First-principles data

Hg2CdTe2S in Cmc21 by HSE06 => calculated minimum vertical gap between the valence and conduction bands 0.66 eV, calculated band gap including spin-orbit coupling 0.46 eV
half-Heusler TiPtGe in F-43m by HSE06 => calculated minimum vertical gap between the valence and conduction bands 2.55 eV